First-principles data

| compound | space group | theory | theoretical band-gap energy [eV] |
|---|---|---|---|
| ZnAlPSe | Pmn2_1, no. 31 | DD-RSH-CAM with spin-orbit coupling | 3.37 |
| Tl5Nb2S4Br9 | Immm | HSE06 | 2.60 |